First-principles data

With r2SCAN+U, we obtain for Mg4Ti7O13(BO3) (space group No. 1) (remark: the magnetic order is undecided) a site magnetic moment (max.) of 0.69 Bohr magnetons and a magnetic polarization J of 0.11 T. Calculations on V3Se3S (space group No. 11) with r2SCAN meta-GGA yield a site magnetic moment (max.) of 1.87 Bohr magnetons, a magnetic polarization J of 0.00 T, a spin polarization ratio at the Fermi energy (absolute value) of 0.00 % and an energy gain of the FM state over the most stable alternative spin configuration of -52 meV per magnetic atom. With r2SCAN+rVV10, we obtain for HgNb7S16 (space group P2/c) (remark: the magnetic order is undecided) a site magnetic moment (max.) of 0.40 Bohr magnetons, a magnetic polarization J of 0.00 T, a spin polarization ratio at the Fermi energy (absolute value) of 0.00 % and an energy gain of the FM state over the most stable alternative spin configuration of -2 meV per magnetic atom. With r2SCAN meta-GGA, we obtain for Fe3As (space group No. 223) a site magnetic moment (max.) of 2.74 Bohr magnetons, a magnetic polarization J of 1.88 T, a spin polarization ratio at the Fermi energy (absolute value) of 33 % and an energy gain of the FM state over the most stable alternative spin configuration of 137 meV per magnetic atom. Calculations on BeCo23O24 (space group No. 8) with r2SCAN+U yield a site magnetic moment (max.) of 2.59 Bohr magnetons and a magnetic polarization J of 0.08 T. Calculations on In31TcO32 (space group No. 99) with r2SCAN meta-GGA yield a site magnetic moment (max.) of 2.06 Bohr magnetons, a magnetic polarization J of 0.00 T and an energy gain of the FM state over the most stable alternative spin configuration of -5 meV per magnetic atom. Calculations on Fe3TiN4 (space group No. 166) with OFR2 yield a site magnetic moment (max.) of 3.08 Bohr magnetons, a magnetic polarization J of 0.00 T, a spin polarization ratio at the Fermi energy (absolute value) of 0.00 % and an energy gain of the FM state over the most stable alternative spin configuration of -6 meV per magnetic atom. Calculations on WFeB2 (space group Pmc21) with r2SCAN meta-GGA (remark: the magnetic order is undecided) yield a site magnetic moment (max.) of 2.02 Bohr magnetons, a magnetic polarization J of 0.63 T, a spin polarization ratio at the Fermi energy (absolute value) of 30 % and an energy gain of the FM state over the most stable alternative spin configuration of 2 meV per magnetic atom. With r2SCAN meta-GGA, we obtain for Mg4Mn4Fe3H22 (space group P-43m) a site magnetic moment (max.) of 3.96 Bohr magnetons, a magnetic polarization J of 0.00 T and an energy gain of the FM state over the most stable alternative spin configuration of -87.5 meV per magnetic atom. Calculations on Rh2MnAl (space group No. 225) with r2SCAN meta-GGA yield a site magnetic moment (max.) of 3.88 Bohr magnetons, a magnetic polarization J of 0.00 T, a spin polarization ratio at the Fermi energy (absolute value) of 0.00 % and an energy gain of the FM state over the most stable alternative spin configuration of -20 meV per magnetic atom. Calculations on Mg3Co8Ni12B6 (space group No. 225) with r2SCAN meta-GGA (remark: the magnetic order is undecided) yield a site magnetic moment (max.) of 1.32 Bohr magnetons, a magnetic polarization J of 0.44 T, a spin polarization ratio at the Fermi energy (absolute value) of 44 % and an energy gain of the FM state over the most stable alternative spin configuration of 4 meV per magnetic atom. With r2SCAN meta-GGA, we obtain for Ni4VW3O16 (space group P2) a site magnetic moment (max.) of 1.71 Bohr magnetons, a magnetic polarization J of 0.00 T, a spin polarization ratio at the Fermi energy (absolute value) of 0.00 % and an energy gain of the FM state over the most stable alternative spin configuration of -4 meV per magnetic atom. With r2SCAN meta-GGA, we obtain for D019 WCo3 (space group No. 194) a site magnetic moment (max.) of 1.13 Bohr magnetons, a magnetic polarization J of 0.00 T, a spin polarization ratio at the Fermi energy (absolute value) of 0.00 % and an energy gain of the FM state over the most stable alternative spin configuration of -24 meV per magnetic atom. Calculations on Co2CuTe (space group No. 99) with r2SCAN meta-GGA (remark: the magnetic order is undecided) yield a site magnetic moment (max.) of 1.97 Bohr magnetons, a magnetic polarization J of 0.00 T, a spin polarization ratio at the Fermi energy (absolute value) of 0.00 % and an energy gain of the FM state over the most stable alternative spin configuration of -1 meV per magnetic atom. With r2SCAN meta-GGA, we obtain for Cu2V6O15 (space group No. 2) (remark: the magnetic order is undecided) a site magnetic moment (max.) of 0.40 Bohr magnetons, a magnetic polarization J of 0.03 T, a spin polarization ratio at the Fermi energy (absolute value) of 17 % and an energy gain of the FM state over the most stable alternative spin configuration of -3 meV per magnetic atom. With r2SCAN meta-GGA, we obtain for Mn8Si (space group No. 42) a site magnetic moment (max.) of 3.62 Bohr magnetons, a magnetic polarization J of 0.51 T and a spin polarization ratio at the Fermi energy (absolute value) of 1 %.